DFT results

[r2SCAN+rVV10] Si(100)-(2×1), with one F on each dimer atom, etch step (*Si)2SiF2 + F2(g) → (*Si)SiF3 + *SiF (F2 breaking the Si-Si back bond; once the site has reacted with 1 F2), 1.18 nm² cell: change in zero-point energy from the separated reactants to the product = 0.08 eV